Calculated properties

Crystal & Symmetry & Theory & Remark & Result \\
\hline
Ga4AlPAs4 & I-4m2 & GGA-PBEsol & - & hole mass (harmonic mean over directions) 0.134 m_e; shear modulus (Hill average) 44.08 GPa; Young's modulus (Hill average) 110.1 GPa; elastic constant C11 140.3 GPa; elastic constant C12 26.27 GPa \\
Ga3AlAs3Sb & Pmm2 & GGA-PBEsol & doubtful & hole mass (harmonic mean over directions) 0.080 m_e \\
Mg2CdZn3O6 & Cm & PBE+D3 & doubtful & hole mass (harmonic mean over directions) 0.629 m_e \\
InGaSSe & R3m & PBE+D3(BJ) & - & hole mass (harmonic mean over directions) 0.281 m_e \\